Hf₃Ta₂N₅ in C2/m, No. 12 | PET-OMAD-S (machine-learned potential) | lowest optical phonon frequency at Γ (imaginary shown as negative): 70.80 cm^-1
NaHg₂GaSe₃S in Cm, No. 8 | PET-OMat-S (machine-learned potential) | lowest optical phonon frequency at Γ (imaginary shown as negative): 16.94 cm^-1
TiTaFeCo in F-43m, No. 216 | r2SCAN | lowest optical phonon frequency at Γ (imaginary shown as negative): 195.5 cm^-1
HfFe₂ in Fd-3m, No. 227, constrained to the HfMo₂ lattice | PBEsol | lowest optical phonon frequency at Γ (imaginary shown as negative): 79.21 cm^-1
Ag₃VTe₄ in P-43m, No. 215 | PET-OMAD-S (machine-learned potential) | lowest optical phonon frequency at Γ (imaginary shown as negative): 33.74 cm^-1
NaCuI₆ in P-1, No. 2 | PET-OMAD-S (machine-learned potential) | lowest optical phonon frequency at Γ (imaginary shown as negative): 21.63 cm^-1
Na₃ClBr₂ in P-3m1, No. 164 | SevenNet-l3i5 (machine-learned potential) | lowest optical phonon frequency at Γ (imaginary shown as negative): 53.39 cm^-1
NbRhAu in I4mm, No. 107 | MACE-MPA-0 (machine-learned potential) | lowest optical phonon frequency at Γ (imaginary shown as negative): 106.3 cm^-1
Sc₃Pb₇ in Cmmm, No. 65 | r2SCAN | lowest optical phonon frequency at Γ (imaginary shown as negative): 23.28 cm^-1
Pb₂CdSnS₄ in R-3m, No. 166 | SevenNet-l3i5 (machine-learned potential) | lowest optical phonon frequency at Γ (imaginary shown as negative): 32.57 cm^-1
ZrTa2Mo2C5 in C2/m | PET-OMat-S (machine-learned potential) | lowest optical phonon frequency at Γ (imaginary shown as negative): 100.4 cm^-1
LaRuFeSi₂ in I-4m2, No. 119 | HSE06 | lowest optical phonon frequency at Γ (imaginary shown as negative): 131.1 cm^-1
InTe, sheet, on the lattice of InSe | SevenNet-l3i5 (machine-learned potential) | lowest optical phonon frequency at Γ (imaginary shown as negative): 19.36 cm^-1
V₂Ga in Cmcm, No. 63 | PET-MAD-S 1.6 (machine-learned potential) | lowest optical phonon frequency at Γ (imaginary shown as negative): 160.0 cm^-1
Fe₄Ni₅Pt in Amm2, No. 38 | EAM (force field) | lowest optical phonon frequency at Γ (imaginary shown as negative): 99.04 cm^-1
Ni₃Sb in I4/mmm, No. 139 | PBEsol | lowest optical phonon frequency at Γ (imaginary shown as negative): 155.0 cm^-1
Cs3KPd2H4 in Amm2 | PET-MAD-S 1.6+D3(BJ) (machine-learned potential) | lowest optical phonon frequency at Γ (imaginary shown as negative): 30.46 cm^-1
In₃GaP₄ in Amm2, No. 38 | r2SCAN | lowest optical phonon frequency at Γ (imaginary shown as negative): 55.63 cm^-1
Ir₃Pd₅ in P4/mmm, No. 123 | SevenNet-l3i5 (machine-learned potential) | lowest optical phonon frequency at Γ (imaginary shown as negative): 42.57 cm^-1
NaPbTiBiO₆ in F-43m, No. 216 | MACE-MPA-0 (machine-learned potential) | lowest optical phonon frequency at Γ (imaginary shown as negative): -156.8 cm^-1
Sn₃SeTe₂ in P-3m1, No. 164 | optPBE-vdW | lowest optical phonon frequency at Γ (imaginary shown as negative): -38.59 cm^-1
HfMn₂P₂ in I4/mmm, No. 139 | SevenNet-0 (machine-learned potential) | lowest optical phonon frequency at Γ (imaginary shown as negative): 93.90 cm^-1
CsNaZnS₂ in C2/c, No. 15 | MACE-MPA-0+D3(BJ) (machine-learned potential) | lowest optical phonon frequency at Γ (imaginary shown as negative): 22.96 cm^-1
TaMoCo10 in R-3 | SevenNet-l3i5 (machine-learned potential) | lowest optical phonon frequency at Γ (imaginary shown as negative): 58.37 cm^-1
Pt₂Mg₃ in P-3m1, No. 164 | HSE06 | lowest optical phonon frequency at Γ (imaginary shown as negative): 86.28 cm^-1
FePt₃Pd₃ in Cm, No. 8 | EAM (force field) | lowest optical phonon frequency at Γ (imaginary shown as negative): 71.62 cm^-1
TiFe₄Ir in F-43m, No. 216 | MACE-MPA-0 (machine-learned potential) | lowest optical phonon frequency at Γ (imaginary shown as negative): 91.86 cm^-1
CoNi12Li3 in P4/mmm | PBEsol | lowest optical phonon frequency at Γ (imaginary shown as negative): 83.32 cm^-1
Li₆AsBi in P-6m2, No. 187 | BEEF-vdW | lowest optical phonon frequency at Γ (imaginary shown as negative): -250.6 cm^-1
Co₃Al₂ in P4/mmm, No. 123 | MACE-MPA-0 (machine-learned potential) | lowest optical phonon frequency at Γ (imaginary shown as negative): 97.79 cm^-1
Hf₃Pt₂S₇Se₃ in P3m1, No. 156 | PET-MAD-S 1.6+D3(BJ) (machine-learned potential) | lowest optical phonon frequency at Γ (imaginary shown as negative): 14.15 cm^-1
NdRh₂Cd in Pmma, No. 51 | MACE-MPA-0 (machine-learned potential) | lowest optical phonon frequency at Γ (imaginary shown as negative): 40.78 cm^-1